Calculated properties

Nb2Ru6B [Fm-3m, No. 225] / PET-OMat-S (machine-learned potential) / isotropic shear modulus μ (Hill approximation): 123.2 GPa / VRH Young's modulus: 320.1 GPa / C11: 388.9 GPa / C12: 204.2 GPa / C44: 149.4 GPa / VRH Poisson's ratio: 0.299
KLi2As [Pmmn] / GGA-PBEsol / isotropic shear modulus μ (Hill approximation): 13.44 GPa / VRH Young's modulus: 33.31 GPa / VRH Poisson's ratio: 0.239 / longitudinal sound speed in the polycrystalline material: 4.122 km s⁻¹ / isotropic aggregate VS: 2.414 km s⁻¹ / Debye temperature from elastic wave velocities: 280.1 K
Sc4SbTeSe2 [P2/m, No. 10] / PET-MAD-S 1.6 (machine-learned potential) / isotropic shear modulus μ (Hill approximation): 38.80 GPa / VRH Young's modulus: 97.98 GPa / VRH Poisson's ratio: 0.263 / longitudinal sound speed in the polycrystalline material: 4.746 km s⁻¹ / isotropic aggregate VS: 2.693 km s⁻¹ / Debye temperature from elastic wave velocities: 314.5 K
Zr2TiIr2RhIn3 [Amm2, No. 38] / PET-MAD-S 1.6 (machine-learned potential) / isotropic shear modulus μ (Hill approximation): 56.43 GPa / VRH Young's modulus: 149.4 GPa / maximum zone-centre vibrational frequency of the computational cell: 238.2 cm⁻¹ / mixing energy relative to Zr3Ir2RhIn3 and Ti3Ir2RhIn3 in the P-62m structure: 15.59 meV/atom / VRH Poisson's ratio: 0.324 / longitudinal sound speed in the polycrystalline material: 4.480 km s⁻¹
Al4Zr3O12 [R-3, No. 148] / SevenNet-l3i5 (machine-learned potential) / isotropic shear modulus μ (Hill approximation): 97.97 GPa / VRH Young's modulus: 253.7 GPa / C11: 349.3 GPa / C12: 165.8 GPa / C13: 134.3 GPa / C33: 299.1 GPa
AgCdHgAlS4 [Ama2, No. 40] / PET-OMat-S (machine-learned potential) / isotropic shear modulus μ (Hill approximation): 14.61 GPa / VRH Young's modulus: 39.74 GPa / maximum zone-centre vibrational frequency of the computational cell: 396.1 cm⁻¹ / mixing energy relative to AgCd2AlS4 and AgHg2AlS4 in the Ama2 structure: -3.048 meV/atom / VRH Poisson's ratio: 0.360 / longitudinal sound speed in the polycrystalline material: 3.677 km s⁻¹
HfTi7N8 [C2/m, No. 12] / MACE-MPA-0 (machine-learned potential) / isotropic shear modulus μ (Hill approximation): 157.1 GPa / VRH Young's modulus: 389.8 GPa / VRH Poisson's ratio: 0.240
La3UAs4 [Pm-3m, No. 221] / SevenNet-0 (machine-learned potential) / isotropic shear modulus μ (Hill approximation): 28.80 GPa / VRH Young's modulus: 75.09 GPa / maximum zone-centre vibrational frequency of the computational cell: 143.8 cm⁻¹ / mixing energy relative to UAs and LaAs in the Fm-3m structure: 32.67 meV/atom / VRH Poisson's ratio: 0.304 / longitudinal sound speed in the polycrystalline material: 3.818 km s⁻¹